Calculated properties

When HCOOH adsorbed on Mo(110) precovered with 2.3 acac per nm² (1.75 nm² cell, acac: acetylacetonate) is calculated with optB88-vdW//rev-vdW-DF2 (remark: the same calculation in rev-vdW-DF2 missed its lab check on clean surfaces; the layer has a lower arrangement that the search missed; the clean surface's cell may differ in width), the ΔΔE_ads vs. clean surface (positive = weaker binding) is 0.49 eV. We ran RPBE//rev-vdW-DF2 on atomic Cl adsorbed on Si-terminated CoSi2(111) precovered with 2.7 Me-amd per nm² (1.49 nm² cell, Me-amd: N,N'-dimethylacetamidinate) (remark: the same calculation in rev-vdW-DF2 missed its lab check on clean surfaces; the layer rearranges into a lower form than its reference; the layer has a lower arrangement that the search missed; the clean surface's cell may differ in width) and found that its ΔΔE_ads vs. clean surface (positive = weaker binding) is -0.32 eV. When CH3 adsorbed on Al/Ni-terminated NiAl(110) precovered with 2.4 dmap per nm² (1.64 nm² cell, dmap: 1-dimethylamino-2-propoxide) is calculated with optB88-vdW//rev-vdW-DF2 (remark: the same calculation in rev-vdW-DF2 missed its lab check on clean surfaces; the layer rearranges into a lower form than its reference; the clean surface's cell may differ in width), the ΔΔE_ads vs. clean surface (positive = weaker binding) is 0.13 eV. When Ni(dmap)2 adsorbed on Ni/Si-terminated NiSi(111) precovered with 10.4 O per nm² (1.54 nm² cell, dmap: 1-dimethylamino-2-propoxide) is calculated with r2SCAN+rVV10//rev-vdW-DF2 (remark: the same calculation in rev-vdW-DF2 missed its lab check on clean surfaces; the surface itself rearranges; the layer rearranges into a lower form than its reference; an adsorbed state may be short-lived; the layer has a lower arrangement that the search missed; may include a further rebuilding of the surface; the clean surface was searched harder than the layer; it binds differently on the clean surface), the ΔΔE_ads vs. clean surface (positive = weaker binding) is 1.37 eV. When SiH3N(CH3)2 adsorbed on Si-terminated Mo3Si(110) precovered with 8.9 Si per nm² (1.35 nm² cell) is calculated with RPBE//rev-vdW-DF2 (remark: the same calculation in rev-vdW-DF2 missed its lab check on clean surfaces; it binds differently on the clean surface), the ΔΔE_ads vs. clean surface (positive = weaker binding) is 1.33 eV. When CCHCHCHCCHCHC on the (111) surface of rhodium precovered with 6.0 oxygen atoms per nm² (1.01 nm² cell) is calculated with optB88-vdW//rev-vdW-DF2 (remark: the same calculation in rev-vdW-DF2 missed its lab check on clean surfaces; the layer rearranges into a higher form than its reference, and a lower one may exist), the ΔΔE_ads vs. clean surface (positive = weaker binding) is 1.60 eV. We ran RPBE//rev-vdW-DF2 on N2 adsorbed on Ir(111) precovered with 1.9 (MeCp) per nm² (1.61 nm² cell) (remark: the same calculation in rev-vdW-DF2 missed its lab check on clean surfaces; the clean surface's cell may differ in width) and found that its ΔΔE_ads vs. clean surface (positive = weaker binding) is 0.13 eV. We ran r2SCAN+rVV10//rev-vdW-DF2 on additional H atom adsorbed on the Si-terminated (112) surface of tetragonal MoSi2 carrying 7.3 preadsorbed H per nm² (1.65 nm² cell) (remark: the same calculation in rev-vdW-DF2 missed its lab check on clean surfaces; the clean surface's cell may differ in width) and found that its ΔΔE_ads vs. clean surface (positive = weaker binding) is 0.26 eV. When atomic I adsorbed on Ru(0001) precovered with 0.6 cymene per nm² (1.59 nm² cell, cymene: p-cymene) is calculated with RPBE//rev-vdW-DF2 (remark: the same calculation in rev-vdW-DF2 missed its lab check on clean surfaces; the clean surface's cell may differ in width), the ΔΔE_ads vs. clean surface (positive = weaker binding) is 0.11 eV. We ran RPBE//rev-vdW-DF2 on the Si2H6 adsorbate on the Si termination of TiSi2(111) (C54 structure) with an existing fluorine adlayer of 15.4 atoms nm⁻² (1.36 nm² cell) (remark: the same calculation in rev-vdW-DF2 missed its lab check on clean surfaces; the surface itself rearranges; the layer rearranges into a lower form than its reference; it may split as it lands; an adsorbed state may be short-lived; the layer has a lower arrangement that the search missed; may include a further rebuilding of the surface; it binds differently on the clean surface) and found that its ΔΔE_ads vs. clean surface (positive = weaker binding) is -0.03 eV. We ran r2SCAN+rVV10//rev-vdW-DF2 on AlCl3 adsorbed on Al/Sc-terminated Al3Sc(111) precovered with 2.5 (MeCp) per nm² (2.03 nm² cell) (remark: the same calculation in rev-vdW-DF2 missed its lab check on clean surfaces; the surface itself rearranges; the layer rearranges into a higher form than its reference, and a lower one may exist; an adsorbed state may be short-lived; it may split as it lands; may include a further rebuilding of the surface; the clean surface's cell may differ in width) and found that its ΔΔE_ads vs. clean surface (positive = weaker binding) is 0.37 eV. When CH3 adsorbed on Al-terminated θ-CuAl2(001) precovered with 1.1 iPr-amd per nm² (1.83 nm² cell, iPr-amd: N,N'-diisopropylacetamidinate) is calculated with rev-vdW-DF2 (remark: this method missed its lab check on clean surfaces; the clean surface's cell may differ in width), the ΔΔE_ads vs. clean surface (positive = weaker binding) is -0.06 eV. When SiH2Cl2 adsorbed on Co/Si-terminated CoSi(100) precovered with 3.2 Me-amd per nm² (1.56 nm² cell, Me-amd: N,N'-dimethylacetamidinate) is calculated with RPBE//rev-vdW-DF2 (remark: the same calculation in rev-vdW-DF2 missed its lab check on clean surfaces; it may split as it lands; an adsorbed state may be short-lived; the layer has a lower arrangement that the search missed; the clean surface's cell may differ in width; it binds differently on the clean surface), the ΔΔE_ads vs. clean surface (positive = weaker binding) is 0.94 eV. When CoCl2* on Al/Co-terminated CoAl(110) precovered with 6.6 H*/nm² (0.91 nm² cell) is calculated with RPBE//rev-vdW-DF2 (remark: the same calculation in rev-vdW-DF2 missed its lab check on clean surfaces; it may split as it lands), the ΔΔE_ads vs. clean surface (positive = weaker binding) is 0.12 eV. When NiCp(NO) adsorbed on Ni-terminated δ-Ni2Si(100) (axes b < a < c) precovered with 4.8 I per nm² (1.05 nm² cell) is calculated with RPBE//rev-vdW-DF2 (remark: the same calculation in rev-vdW-DF2 missed its lab check on clean surfaces; an adsorbate's ring lies on the surface, and has nearly left its metal; it binds differently on the clean surface), the ΔΔE_ads vs. clean surface (positive = weaker binding) is 2.04 eV. When TaI5 on Si-terminated TaSi2(10-12) with 7.9 Cl atoms per nm² preadsorbed (1.53 nm² cell) is calculated with r2SCAN+rVV10//rev-vdW-DF2 (remark: the same calculation in rev-vdW-DF2 missed its lab check on clean surfaces; the surface itself rearranges; the layer rearranges into a lower form than its reference; an adsorbed state may be short-lived; may include a further rebuilding of the surface; the clean surface was searched harder than the layer; it binds differently on the clean surface), the ΔΔE_ads vs. clean surface (positive = weaker binding) is 2.26 eV. We ran optB88-vdW//rev-vdW-DF2 on SiF adsorbed on the silicon-terminated (112) face of tetragonal WSi2 already covered with 4.8 chlorine atoms per square nanometer (1.24 nm² cell) (remark: the same calculation in rev-vdW-DF2 missed its lab check on clean surfaces; the surface itself rearranges) and found that its ΔΔE_ads vs. clean surface (positive = weaker binding) is -0.13 eV. We ran r2SCAN+rVV10//rev-vdW-DF2 on SiH2Cl2 adsorbate on RhSi(011) in the MnP structure type (axis setting b < a < c), Si-terminated and precovered with 10.1 F atoms per nm² (1.58 nm² cell) (remark: the same calculation in rev-vdW-DF2 missed its lab check on clean surfaces; the surface itself rearranges; the layer rearranges into a lower form than its reference; an adsorbed state may be short-lived; the layer has a lower arrangement that the search missed; may include a further rebuilding of the surface) and found that its ΔΔE_ads vs. clean surface (positive = weaker binding) is 0.02 eV. When AlH3(N(CH3)3) adsorbed on Al-terminated RuAl(100) precovered with 3.1 (Cp) per nm² (1.61 nm² cell) is calculated with optB88-vdW//rev-vdW-DF2 (remark: the same calculation in rev-vdW-DF2 missed its lab check on clean surfaces; the clean surface's cell may differ in width), the ΔΔE_ads vs. clean surface (positive = weaker binding) is 0.79 eV.